DFT results

Crystal & Space group & Functional & Remark & Top optical phonon [cm⁻¹] \\
\hline
Hf3Ru4Al & #166 & PET-OMat-S (machine-learned potential) & without LO-TO splitting & 266 \\